Computed values

| compound | symmetry | method | mean density of states in a window of roughly ±0.4 eV centred on E_F [states/eV per atom] |
|---|---|---|---|
| AgSbH₆ | Fm3̄m | DFT-LDA | 0.135 |